Task: estimate the r²SCAN+rVV10 result for the reaction AlH2* + F* + SiH4(g) → AlH3* + SiH3F(g) at a top Al atom (originally bonded to 4 F and 2 O) on a-AlOF (in a rebuilt form of the surface, 1.39 nm² cell) (remark: not checked against measurements; a state may be metastable; one site of one small amorphous model).
Answer: ΔE_rxn for the ligand-uptake step 2.38 eV

Task: estimate the r²SCAN+rVV10 result for the reaction Zn(acac)* + F* + Sn(acac)2(g) → Zn(acac)2* + SnF(acac)(g) at a top Zn atom (originally bonded to 4 F and 1 O) on fluorinated wurtzite ZnO(10-10) with 11.9 F/nm² (1.34 nm² cell) (remark: not checked against measurements; crowded by its periodic images; the surface is metastable, as it has a lower form).
Answer: ΔE_rxn for the ligand-uptake step -0.83 eV

Task: estimate the HSE06-D3(BJ)//r²SCAN+rVV10 result for the reaction Al(CH3)* + F* + CH4(g) → Al(CH3)2* + HF(g) at a top Al atom (originally bonded to 5 F) on amorphous AlF3 (1.39 nm² cell) (remark: not checked against measurements; a state may be metastable; one site of one small amorphous model).
Answer: ΔE_rxn for the ligand-uptake step 2.86 eV

Task: estimate the r²SCAN+rVV10 result for the reaction Ga* + F* + Ga(NMe2)3(g) → Ga(NMe2)* + GaF(NMe2)2(g) at a top Ga atom (originally bonded to 3 F and 2 O) on surface-fluorinated β-Ga2O3(010), 11.6 F nm⁻² (1.37 nm² cell) (remark: not checked against measurements; the surface is metastable, as it has a lower form).
Answer: ΔE_rxn for the ligand-uptake step -1.21 eV

Task: estimate the HSE06-D3(BJ)//r²SCAN+rVV10 result for the reaction Zr(py)* + pyridine(g) → Zr(py)2* (py = pyridine) at the added Zr atom (originally bonded to 6 F) on β-ZrF4(100) with one extra ZrF4 unit (1.54 nm² cell) (remark: not checked against measurements; a state may be metastable; crowded by its periodic images).
Answer: ΔE_rxn for the ligand-uptake step -1.32 eV

Task: estimate the RPBE//r²SCAN+rVV10 result for the reaction Zr(HCOO)2* + F* + HCOOH(g) → Zr(HCOO)3* + HF(g) at a top Zr atom (originally bonded to already come out onto the surface, 6.4 Å from its site, and has 6 F) on fluorinated m-ZrO2(-111) with 18.0 F/nm² (in a rebuilt form of the surface, 1.33 nm² cell) (remark: not checked against measurements; includes a rearrangement of the surface; the surface has many rebuilt forms, and lower ones may exist; the surface is metastable, as it has a lower form).
Answer: ΔE_rxn for the ligand-uptake step 0.64 eV

Q: What does rev-vdW-DF2//r²SCAN+rVV10 give for the reaction Ru(HCOO)2* + HCOOH(g) → Ru(HCOO)3* + 0.5 H2(g) at the added Ru atom (originally bonded to 3 Ru) on Ru(0001) with one atom added on the surface (1.57 nm² cell) (remark: not checked against measurements; a state may be metastable; its electronic state is in doubt)?
A: The ΔE_rxn for the ligand-uptake step is -0.62 eV.

Task: estimate the r²SCAN+rVV10 result for the reaction Ga(NMe2)2* + F* + HNMe2(g) → Ga(NMe2)3* + HF(g) at a top Ga atom (originally bonded to 5 F) on GaF3(01-12), fivefold site (2.01 nm² cell) (remark: not checked against measurements; a state may be metastable).
Answer: ΔE_rxn for the ligand-uptake step 0.27 eV

Q: What does RPBE//r²SCAN+rVV10 give for the reaction In* + pyridine(g) → In(py)* (py = pyridine) at a top In atom (originally bonded to 6 F) on InF3(01-12) (1.17 nm² cell) (remark: not checked against measurements)?
A: The ΔE_rxn for the ligand-uptake step is -0.33 eV.

Task: estimate the HSE06-D3(BJ)//r²SCAN+rVV10 result for the reaction La(CH3COO)2* + F* + CH3COOH(g) → La(CH3COO)3* + HF(g) at a top La atom (originally bonded to 9 F) on LaF3 surface with (0001) orientation (1.33 nm² cell) (remark: not checked against measurements).
Answer: ΔE_rxn for the ligand-uptake step -0.25 eV

Task: estimate the rev-vdW-DF2//r²SCAN+rVV10 result for the reaction Mg* + TMEDA(g) → Mg(TMEDA)* (TMEDA = tetramethylethylenediamine) at a top Mg atom (originally bonded to 5 Cl) on MgCl2 surface with (10-14) orientation (1.56 nm² cell) (remark: not checked against measurements).
Answer: ΔE_rxn for the ligand-uptake step -1.46 eV

Task: estimate the r²SCAN+rVV10 result for the reaction HfCl3* + F* + HCl(g) → HfCl4* + HF(g) at a top Hf atom (originally bonded to 6 F) on a-HfOF2 (1.39 nm² cell) (remark: not checked against measurements; a state may be metastable; one site of one small amorphous model).
Answer: ΔE_rxn for the ligand-uptake step 0.62 eV

Q: What does HSE06-D3(BJ)//r²SCAN+rVV10 give for the reaction Zr* + PMe3(g) → Zr(PMe3)* at the added Zr atom (originally bonded to 6 F) on β-ZrF4(100) with one extra ZrF4 unit (1.54 nm² cell) (remark: not checked against measurements; a state may be metastable)?
A: The ΔE_rxn for the ligand-uptake step is -1.53 eV.

Q: What does rev-vdW-DF2//r²SCAN+rVV10 give for the reaction Y(hfac)2* + F* + Hhfac(g) → Y(hfac)3* + HF(g) at a top Y atom (originally bonded to 8 F) on YF3(010) (1.66 nm² cell) (remark: not checked against measurements; a state may be metastable; crowded by its periodic images)?
A: The ΔE_rxn for the ligand-uptake step is 1.49 eV.

Task: estimate the ωB97M-V//r²SCAN+rVV10 result for the reaction MgH* + F* + H2(g) → MgH2* + HF(g) at a top Mg atom (originally bonded to 5 F) on MgF2 surface with (110) orientation (1.58 nm² cell) (remark: not checked against measurements; a state may be metastable).
Answer: ΔE_rxn for the ligand-uptake step 2.51 eV

Q: What does r²SCAN+rVV10 give for the reaction Ni(CO)* + CO(g) → Ni(CO)2* at the added Ni atom (originally bonded to 4 Cl) on NiCl2(10-14) + 1 NiCl2 unit (1.44 nm² cell) (remark: not checked against measurements; another spin state is close in energy)?
A: The ΔE_rxn for the ligand-uptake step is -0.82 eV.

Q: What does ωB97M-V//r²SCAN+rVV10 give for the reaction SnH2* + F* + H2(g) → SnH3* + HF(g) at a top Sn atom (originally bonded to 5 O and 1 F) on fluorine-terminated rutile SnO2(110) at 9.3 F nm⁻² (1.29 nm² cell) (remark: not checked against measurements; a state may be metastable; sensitive to the slab's thickness)?
A: The ΔE_rxn for the ligand-uptake step is 2.02 eV.

Q: What does rev-vdW-DF2//r²SCAN+rVV10 give for the reaction Hf* + F* + Al(CH3)3(g) → Hf(CH3)* + AlF(CH3)2(g) at the added Hf atom (originally bonded to 6 F) on HfF4(100) with one added HfF4 unit (1.52 nm² cell) (remark: not checked against measurements)?
A: The ΔE_rxn for the ligand-uptake step is 0.22 eV.

Q: What does RPBE//r²SCAN+rVV10 give for the reaction Hf* + Cl* + Hdmae(g) → Hf(dmae)* + HCl(g) (dmae = 2-dimethylaminoethoxide) at a top Hf atom (originally bonded to 4 O and 3 Cl) on chlorinated monoclinic HfO2(-111), with 9.2 Cl per nm² (1.31 nm² cell) (remark: not checked against measurements; includes the strain of a crowded layer; may include a rearrangement of the surface)?
A: The ΔE_rxn for the ligand-uptake step is -2.32 eV.

Q: What does r²SCAN+rVV10 give for the reaction Al(OCH3)* + F* + CH3OH(g) → Al(OCH3)2* + HF(g) at a top Al atom (originally bonded to 3 F and 3 O) on surface-fluorinated α-Al2O3(0001), 10.2 F nm⁻² (in a rebuilt form of the surface, 1.37 nm² cell) (remark: not checked against measurements; the starting site has a lower form; the surface has many rebuilt forms, and lower ones may exist)?
A: The ΔE_rxn for the ligand-uptake step is -0.13 eV.

Q: What does RPBE//r²SCAN+rVV10 give for the reaction Zn* + F* + CH4(g) → Zn(CH3)* + HF(g) at a top Zn atom (originally bonded to 5 F) on ZnF2 surface with (110) orientation (1.65 nm² cell) (remark: not checked against measurements)?
A: The ΔE_rxn for the ligand-uptake step is 1.41 eV.

Q: What does HSE06-D3(BJ)//r²SCAN+rVV10 give for the reaction Sc(HCOO)* + HCOOH(g) → Sc(HCOO)2* + H* (on O) at a top Sc atom (originally bonded to 5 O) on pristine bixbyite Sc2O3(111) surface (1.67 nm² cell) (remark: not checked against measurements; a state may be metastable)?
A: The ΔE_rxn for the ligand-uptake step is -1.26 eV.

Q: What does RPBE//r²SCAN+rVV10 give for the reaction Li* + F* + H2(g) → LiH* + HF(g) at a top Li atom (originally bonded to 5 F) on LiF(100) (1.18 nm² cell) (remark: not checked against measurements)?
A: The ΔE_rxn for the ligand-uptake step is 2.38 eV.

Task: estimate the RPBE//r²SCAN+rVV10 result for the reaction La(py)* + pyridine(g) → La(py)2* (py = pyridine) at a top La atom (originally bonded to 8 Cl) on LaCl3 surface with (10-10) orientation (1.96 nm² cell) (remark: not checked against measurements; a state may be metastable).
Answer: ΔE_rxn for the ligand-uptake step 0.26 eV